First-principles data

When Si replacing one Se atom in isolated 1L pentagonal PdSe$_{2}$ is calculated with r2SCAN+rVV10 (remark: not checked against measurements), the formation energy when neutral (from diamond-structure Si and solid Se) is 0.65 eV.

When Ni_ad on free-standing 1L 2H-WSe$_{2}$ at ε$_{biax}$ = −2% is calculated with HSE06 (remark: a hybrid suits the metal reservoir poorly; not checked against measurements), the formation enthalpy of the neutral defect with respect to fcc Ni is 2.13 eV.

When Al on Sn's site in free-standing monolayer SnSe (puckered) is calculated with r2SCAN+rVV10 (remark: not checked against measurements), the formation energy, neutral charge state, elemental references fcc Al and α-Sn is -0.09 eV.

When a single Mn atom adsorbed on a suspended 2H-MoS$_{2}$ monolayer is calculated with r2SCAN+rVV10 (remark: not checked against measurements), the charge-neutral formation energy, α-Mn reference is 2.19 eV.